Simulation summary

compound; space group; theory; cell volume per atom [A^3/atom]
Pu3AlS6; Cmc21; r²SCAN; 24.2
C38H20F12N4O4Pd2; P-1; r2SCAN+rVV10; 10.5
Au6AgBa2Si; R-3m; r²SCAN; 24.6
PtCs2H6; Fm-3m; r²SCAN; 20.1
Au3RhCa2Ge4; P-4m2; r²SCAN; 19.8
GeV4Se4S4; F-43m; r²SCAN; 20.1
Y2CaSi6; P6/mmm; r²SCAN; 19.4
Y3Ag4Ge4; Immm; r²SCAN; 20.1
Rh3Zr2Sc; P4/mmm; r²SCAN; 17.3
CdIBr2; P-1; r2SCAN+rVV10; 34.5
Mo6Nb2Ti; P-1; r²SCAN; 16.1
PuSbOS2; P21/m; r2SCAN+rVV10; 19.7